DFT results

compound	space group	case	method	remark	ΔH_f (E_F = E_VBM + E_g/2) [eV]
Cs2UO2(P2O7)	Pmmn	Cs vacancy, site 4f at 0.57 0.25 0.49, in the growth that favours it most	r²SCAN with HSE06 band edges	further charges may be stable	1.06
HP2-silicon(IV) sulfide	-	missing sulfur atom, Wyck. 4e, frac. coords 0.41 0.14 0.58, defect's lowest-energy growth limit	r²SCAN with HSE06 band edges	-	1.42
ordered SrSe0.2S0.8	C2/m	terbium atom occupying a strontium lattice site, Wyckoff 4i, x = 0.4, y = 0, z = 0.6, growth conditions giving the defect its lowest formation energy	r²SCAN+rVV10 with HSE06 band edges	further charges may be stable	-0.90
KErO2	R-3m	missing oxygen atom, growth conditions giving the lowest defect formation energy	r²SCAN with HSE06 band edges	further charges may be stable	1.10
InSbS3	Pnma	antimony on the indium site, growth conditions giving the lowest defect formation energy	r²SCAN+rVV10 with HSE06 band edges	further charges may be stable	0.25
LaGeBO5	P31	La vacancy, in the growth that favours it most	r²SCAN with HSE06 band edges	further charges may be stable	2.39
ordered Cd0.5Zn0.5Te	Cm	zinc on the cadmium site, Wyckoff site 2a, (x, y, z) = (0, 0, 0), atomic chemical potentials minimizing the defect formation energy	r²SCAN+rVV10 with HSE06 band edges	-	0.03
wolframite-type gallium orthotantalate	P2/c	fluorine atom occupying an oxygen lattice site, 4g (0.23, 0.11, 0.92), in the defect's most favourable growth limit	r²SCAN with HSE06 band edges	-	-0.58
tetragonal scheelite bismuth vanadium tetraoxide	-	lead atom occupying a bismuth lattice site, growth conditions giving the lowest defect formation energy	r²SCAN with HSE06 band edges	-	0.41
ordered Mg0.125Zn0.875O	Cm	interstitial magnesium, growth conditions giving the lowest defect formation energy	r²SCAN with HSE06 band edges	further charges may be stable	1.10
wurtzite zinc monoxide	P6_3mc	gold atom occupying a zinc lattice site, growth conditions giving the lowest defect formation energy	r²SCAN with HSE06 band edges	-	2.90
AgInTe2	I-42d	Sn on In's site, in the growth that favours it most	r²SCAN+rVV10 with HSE06 band edges	-	0.51